| formula | symmetry | case | method | remark | result |
|---|---|---|---|---|---|
| gas-phase dissociative ionization e⁻ + GaMeEt → GaMe + C2H5⁺ + 2 e⁻ | - | - | r²SCAN-D4//ωB97X-D3(BJ) | not checked against measurements | 0 K thermochemical threshold energy 9.49 eV |
| cristobalite-like germanium(IV) selenide | I-42d | Se-site C (CSe) | r²SCAN+rVV10 | - | nearest-neighbor C-Se distance (charge state 0) 1.83 Å; off-centre displacement of the C atom at charge 0 0.58 Å; nearest-neighbor C-Se distance (charge state -1) 1.85 Å; off-centre displacement of the C atom at charge -1 1.04 Å; nearest-neighbor C-Se distance (charge state -2) 1.87 Å; off-centre displacement of the C atom at charge -2 0.86 Å |
| CH4(ads) on CoSi2(111) with Si termination | - | - | detailed balance with unit sticking on optB88-vdW//rev-vdW-DF2 | the same calculation in rev-vdW-DF2 missed its lab check on binding energies | lg(k_des/s⁻¹) at T = 200 °C 10.7; lg(k_des/s⁻¹) at T = 300 °C 10.8; lg(k_des/s⁻¹) at T = 400 °C 10.8 |
| amorphous MoO3 with 4.1 × 10¹⁴ OH/cm² (model of Mo native oxide) | - | HfCl4 adsorbed on a full inhibitor layer of 3-hexyne (bound by hexyne + H* → C6H11*; 2.7 per nm²), less one molecule per cell,, 1.46 nm² cell, gas at 10 Pa | transition-state theory on rev-vdW-DF2//r²SCAN+rVV10 | not checked against measurements; one patch of a glass that a learned potential made; with estimated vibrations | log10 θ_mol,eq (fractional, non-reactive) at 250 °C -5.5 |
| surface reaction BI(ads) → B(ads) + I(ads) on Cu(111) | - | - | rev-vdW-DF2 | - | r(B···I) of the scissile bond in the transition structure 2.84 Å; imaginary frequency of the transition state (magnitude, rigid slab) 34 1/cm; Bader charge on the adsorbate in the transition state (net) -0.23 e; ZPE correction to the forward barrier -0.01 eV |
| Me3Ga adsorbed on adsorbate-free Ni(111) | - | coverage 1.20 per nm², reacted: split into GaCH3 (on Ni) and 2 × CH3 (on Ni), 2 Ga-C bonds opened | vdW-DF2 | the same calculation in r2SCAN+rVV10 missed its lab check | E_ads for reactive adsorption from the gas phase (negative if exothermic) -0.99 eV |
| O_i in a-InGaZnO4 (quench rate 3 K/ps) | - | at a site where it rests at charge 0 as a peroxide ion, with O bonded to In at 2.19 Å, In at 2.22 Å, Zn at 2.26 Å, and O bonded to Ga at 2.10 Å, Zn at 2.11 Å | HSE06 (relaxed in HSE06) | a learned potential made the glass; not checked against measurements, and a related check on crystals missed; one site in one model | charge-state transition level (0/-) under the CBM 0.80 eV; charge-state transition level (-/2-) under the CBM 1.37 eV; charge-state transition level (0/2-) referenced to the VBM 1.69 eV; charge-state transition level (0/-) referenced to the VBM 1.98 eV; charge-state transition level (-/2-) referenced to the VBM 1.40 eV |
| amorphous In-Ga-Zn oxide (In:Ga:Zn = 3:1:2) | - | In atom (bonded to 5 O; 2.98 Å from the defect) at interstitial H (charge +1; as a hydroxyl; nearest metals Zn at 2.4 Å, In at 2.5 Å, In at 2.7 Å, Ga at 3.0 Å and In at 3.0 Å) | LAK on r²SCAN geometries | such values missed their lab check, which had only other elements; a learned potential made the glass | indium-115 quadrupolar coupling C_Q -186 MHz |
| gaseous NiF(acac) | - | name: (acetylacetonato)fluoronickel | r²SCAN-D4//ωB97X-D3(BJ) | not checked against measurements; a ground state's spin is unsure | adiabatic ionization energy 8.73 eV |
| amorphous In-Ga-Zn-O (In:Ga:Zn = 4:2:3) | - | O atom (neighbours Ga at 1.80 Å (which has 4 O), Ga at 1.84 Å (3 O), In at 2.21 Å (6 O); 2.9 Å from the defect) at an O vacancy (charge +1; the missing O was bonded to 1 In, 1 Ga and 2 Zn; nearest metals Ga at 1.9 Å, Zn at 2.2 Å, Zn at 2.2 Å, In at 2.9 Å and Ga at 3.2 Å) | r²SCAN | a learned potential made the glass; this form is never the stable one in HSE06 | s-orbital spin population in the atom's PAW sphere 0.003 electrons; on-site p spin magnetisation within the PAW radius 0.040 electrons |
| the gas-phase reaction SiCl3(NHEt) → SiCl3 + NHEt | - | - | a collision-limit estimate on CCSD(T)//PBE0-D3(BJ) | not checked against measurements | common logarithm of an upper bound on the high-pressure-limit rate constant in s⁻¹ at 200 °C -29.2; common logarithm of an upper bound on the high-pressure-limit rate constant in s⁻¹ at 300 °C -20.7; common logarithm of an upper bound on the high-pressure-limit rate constant in s⁻¹ at 400 °C -14.8 |
| F2/(2×2)-O/Ru(0001) with a quarter monolayer of hcp-site O | - | coverage 0.99 per nm², reacted: split into 2 × F (on Ru), 1 F-F bond opened | rev-vdW-DF2 | - | shortest F(adsorbate)-Ru(surface) bond length 1.93 Å |
| non-crystalline Si3N4 with 4.3 surface NH2 and 4.3 surface NH per square nanometer | - | reaction [C4H10N]H* + Hf(NMe2)4 → [C4H10N]Hf(NMe2)3* + HNMe2 (Hf(NMe2)4 = tetrakis(dimethylamido)hafnium) at a full inhibitor layer of butylamine (bound by BuNH2 → C4H11N*; 1.7 per nm²), less one molecule per cell,, 1.16 nm² cell | rev-vdW-DF2//r²SCAN+rVV10 | not checked against measurements; its edge-sharing tetrahedra may be unusually reactive; one patch of a glass that a learned potential made; the slab has a lower form | E_TS relative to the separated reactants -0.49 eV; activation energy from the adsorbed state 0.70 eV; reaction energy to the adsorbed products, relative to the separated reactants -1.22 eV; net reaction energy with reactants and products at infinite separation 0.10 eV |
| gas-phase ion-pair formation e⁻ + Cu(acac)(OH2) → Cu(acac)⁻ + H2O⁺ + e⁻ | - | acac: acetylacetonato | PBE0-D3(BJ)//ωB97X-D3(BJ) | not checked against measurements | 0 K thermochemical threshold energy 12.66 eV |
| gas-phase dissociative ionization e⁻ + SiH(NEt2) → SiH⁺ + NEt2 + 2 e⁻ | - | - | CCSD(T)//ωB97X-D3(BJ) | not checked against measurements | 0 K thermochemical threshold energy 12.00 eV |
| CH3CCH on the Sc/Si-terminated ScSi(010) surface (c < a < b setting) | - | - | rev-vdW-DF2 | this method missed its lab check | adsorption energy E_ads (negative = bound) -1.83 eV; formation energy (reference species: CH4(g), H2(g)) 3.01 eV |